First-principles data

crystal & space group & case & method & result \\
\hline
Ge3Si & P3m1 & - & LDA & calculated maximum gap around the Fermi energy 0.324 eV; calculated ε(lowest unoccupied) − ε(highest occupied) 0.324 eV \\
Cu4BiAs2PS4 & Pm & - & PET-MAD-S 1.6 (machine-learned potential) & Hill-averaged shear modulus G_H 24.74 GPa; VRH-averaged elastic modulus E 66.09 GPa; largest normal-mode wavenumber at the simulation cell's Brillouin-zone center 421.1 1/cm; excess enthalpy over a mechanical mixture of Pm Cu4BiAs3S4 and Pm Cu4BiP3S4 3.922 meV atom⁻¹ \\
ReMo2TiS8 & Pmm2 & neutral missing S atom (next to 1 Mo and 2 Ti), 24-atom host supercell & optB88-vdW & electronic DOS in a window of about ±0.4 eV centered on the Fermi energy 0.381 states/eV per atom \\
SnSiGe2 & P31m & - & GFN1-xTB (tight binding) & V/N 25.6 Å³/atom \\